DFT results

formula  space group  functional  remark  net magnetic moment μ [μB per atom]
Tl3VS4  I-43m  r²SCAN  -  0.00
Si2BP  I-42d  HSE06  -  0.00
Ag2Ga2SeS3  C2  r²SCAN  -  0.00
CuTaS3  Pnma  HSE06+D3  -  0.00
GaAl2P3  Imm2  r²SCAN  -  0.00
CuAu-ordered GaSb0.5As0.5  P-4m2  r2SCAN+rVV10  -  0.00
V12O29  Pm  r2SCAN+U  the magnetic order is undecided  0.05
ordered Cd0.25Zn0.75S  P-43m  HSE06  -  0.00
MnPtSb6  C2/m  r²SCAN  -  0.00
ordered inverse spinel MgGa2O4  P4122  r²SCAN  -  0.00
CuMg2GaS4  I-42m  r²SCAN  -  0.00
Mg5Cd2In5  C2/m  r²SCAN  -  0.00
Th5CSb3  P63/mcm  r²SCAN  -  0.00
Nd4Sb3  I-43d  r2SCAN+rVV10  4f moments left out  0.00
SrZn2Ge2  I4/mmm  r²SCAN  -  0.00
Ti2Nb5  C2/m  r²SCAN  -  0.00
AgSn3Se4  Cmmm  r2SCAN+rVV10  -  0.00
Mg2NCl  R-3m  r²SCAN  -  0.00
NaInTe2  I4/mcm  r²SCAN  -  0.00
Cu2MnTe3  Imm2  r²SCAN  -  0.58
ordered Mg0.5Cd0.5Te  P-4m2  HSE06  -  0.00
Cu3(OH)2F4  P21/c  r2SCAN+U+rVV10  -  0.00
LuPdGa  Pnma  r²SCAN  -  0.00
double perovskite Ba2YSbO6  Fm-3m  r²SCAN  -  0.00